PBEsol predicts that GeMg4N8Si2Sn [P1, No. 1] (uniaxial strain ε = +2.25% along [100]) has a computed E_g of 2.61 eV.
HSE06@PBE gives gamma-tungsten(VI) oxide a computed E_g of 2.95 eV. Experimentally, it has a band gap of 2.8 eV (n-type).
PBE0@PBE predicts that LaTaN2O [Fmmm] has a computed E_g of 2.47 eV. Experimentally, LaTaN2O (perovskite) has an optical gap of 2.0 eV (powder, 298 K, diffuse reflectance onset).
HSE06 predicts that a sheet of GeO2Sn has a computed E_g of 3.80 eV.
r2SCAN predicts that Fe2S3 [R-3c] (-1.5% uniaxial strain along [0001]) has a computed E_g of 0.00 eV.
GW (G0W0@PBE) gives BaMgHfTiO6 [F-43m] a computed E_g of 2.28 eV.
HSE03 gives O6Pb2SnZr [Pm, No. 6] (in the unit cell of Pb2ZrTiO6) a computed E_g of 3.15 eV.
SCAN predicts that Co3Fe [Cmmm, No. 65] has a computed E_g of 0.00 eV.
PBEsol gives cuprite (copper(I) oxide) (shear strain of +6.75% between the [001] and [110] directions) a computed E_g of 0.54 eV. In experiments on unstrained Cu2O (Pn-3m), the band gap is 2.1 eV (direct).
GW (G0W0@PBE) predicts that HgPbSe2 [P3m1, No. 156] has a computed E_g of 0.68 eV.
PBE+D3 gives AsTe [Fm-3m, No. 225] (uniaxial strain ε = +2.4% along [111]) a computed E_g of 0.00 eV.
GW (G0W0@PBE) predicts that GeN2OSi [Cm, No. 8] (-1.5% biaxial strain parallel to (001)) has a computed E_g of 5.91 eV.
HSE03 predicts that Al4Ga3InN8 [Cm, No. 8] has a computed E_g of 3.14 eV.
HSE06@PBE gives CaO2Sn [P4mm, No. 99] a computed E_g of 2.13 eV.
HSE06@PBE gives Ge2Te5Y2 [P-3m1, No. 164] (+1.5% biaxial strain parallel to (0001)) a computed E_g of 1.26 eV.
RPBE predicts that AgInSn [Cm, No. 8] (-1% biaxial strain parallel to (010)) has a computed E_g of 0.00 eV.